- tetragonal NbRh$_2$Pt$_6$ (space group P4$_2$/mnm, #136): r²SCAN absorption cross section per unit volume of a small sphere in water from 400 to 700 nm 8.1 μm²/μm³, absorption cross section per unit volume of a small sphere in water from 700 to 1350 nm 3.0 μm²/μm³
- tetragonal AgIn$_2$GaSn (space group P4/nmm, #129): r²SCAN absorption cross section per unit volume of a small sphere in water from 400 to 700 nm 5.2 μm²/μm³, absorption cross section per unit volume of a small sphere in water from 700 to 1350 nm 1.3 μm²/μm³
- Ca2Cu3Ge2 (space group C2/m): r²SCAN absorption cross section per unit volume of a small sphere in water from 400 to 700 nm 20 μm²/μm³, absorption cross section per unit volume of a small sphere in water from 700 to 1350 nm 5.4 μm²/μm³
- tetragonal USbS (space group P4/nmm, #129): r²SCAN absorption cross section per unit volume of a small sphere in water from 400 to 700 nm 20 μm²/μm³, absorption cross section per unit volume of a small sphere in water from 700 to 1350 nm 5.4 μm²/μm³
- monoclinic Er$_3$Cu$_4$Sn$_4$ (space group C2/m, #12): r²SCAN absorption cross section per unit volume of a small sphere in water from 400 to 700 nm 12 μm²/μm³, absorption cross section per unit volume of a small sphere in water from 700 to 1350 nm 4.8 μm²/μm³
- monoclinic Sr$_4$Pd$_2$Bi$_5$ (space group P2/m, #10): r2SCAN+rVV10 absorption cross section per unit volume of a small sphere in water from 400 to 700 nm 15 μm²/μm³, absorption cross section per unit volume of a small sphere in water from 700 to 1350 nm 5.7 μm²/μm³
- monoclinic V$_3$Mo$_8$ (space group C2/m, #12): r²SCAN absorption cross section per unit volume of a small sphere in water from 400 to 700 nm 9.9 μm²/μm³, absorption cross section per unit volume of a small sphere in water from 700 to 1350 nm 3.7 μm²/μm³
- monoclinic Y$_2$Sc$_3$S$_7$ (space group C2/m, #12): r²SCAN absorption cross section per unit volume of a small sphere in water from 400 to 700 nm 1.6 μm²/μm³, absorption cross section per unit volume of a small sphere in water from 700 to 1350 nm 8.6 μm²/μm³